Simulation summary

Crystal	Functional	Remark	Reaction energy at infinite separation of the adsorbed species [eV]
the reaction CHNH2* → CHNH* + H* on Ru(10-11)	rev-vdW-DF2	not checked against measurements	-0.77
reaction Mo(C6H6)2* → Mo(cyclo[CCHCHCHCHCH])(C6H6)* + H* on Mo(110)	r2SCAN+rVV10//rev-vdW-DF2	this method puts whole depositions too far uphill	-3.86